formula	space group	system	method	remark	result
LaOH	F-43m, No. 216	(110) surface plane, slab thickness = 7.9 Å	SevenNet-l3i5 (machine-learned potential)	-	surface energy 0.7 J/m²
Sc<sub>2</sub>Fe<sub>3</sub>Al	P6<sub>3</sub>/mmc, No. 194	-	r2SCAN	-	density of states within about 0.4 eV of the Fermi level 0.843 states/eV per atom; spin polarisation near the Fermi level -37.44 %; largest spin moment on one atom 2.383 μB
IrNi<sub>2</sub>InB	P2/m, No. 10	point defect Ga<sub>B</sub>, 1 of 6 replaced	SG4	-	density of states within about 0.4 eV of the Fermi level 0.546 states/eV per atom
HgZn<sub>2</sub>Te<sub>3</sub>	C2, No. 5	-	r2SCAN	-	computed widest gap near the Fermi level 0.789 eV; computed gap between filled and empty levels 0.789 eV
Ti<sub>2</sub>Ta<sub>2</sub>NbRu<sub>5</sub>	P4/mmm, No. 123	-	HSE06	-	density of states within about 0.2 eV of the Fermi level 0.323 states/eV per atom
NaAuC<sub>2</sub>	P4/mmm, No. 123	(110) surface plane, slab thickness = 7.9 Å	r2SCAN	-	electron affinity 3.8 eV
Hf3Cu4Si2	P-62m	Ni substituting for Cu (12-fold site), 1 in 12	vdW-DF2	doubtful: it includes the strain energy of another functional's geometry	substitution energy -0.6 eV
Ca<sub>2</sub>Cr<sub>3</sub>O<sub>8</sub>	C2/m, No. 12	(110) surface plane, slab thickness = 5.1 Å	PBEsol	-	work function 4.5 eV
YMoN<sub>3</sub>	P2<sub>1</sub>/m, No. 11	(010) surface plane, slab thickness = 5.4 Å	PBEsol	-	ionization potential 4.1 eV
Cd<sub>5</sub>B<sub>3</sub>O<sub>9</sub>F	Cm, No. 8	neutral point defect Vac<sub>Cd</sub> (next to 2 F and 4 O), 36 atoms per supercell	r2SCAN	-	net spin moment of the cell 2 μB; largest spin moment on one atom 0.234 μB
In<sub>4</sub>Ga<sub>2</sub>P<sub>5</sub>As	Cm, No. 8	neutral point defect Vac<sub>In</sub> (site 1 of 4), 36-site supercell, all Δμ = 0 relative to the elemental phases	MACE-MPA-0+D3(BJ) (machine-learned potential)	-	defect formation energy 2.0 eV
LaIrZn	P-62m	-	HSE06	-	density of states within about 0.4 eV of the Fermi level 0.386 states/eV per atom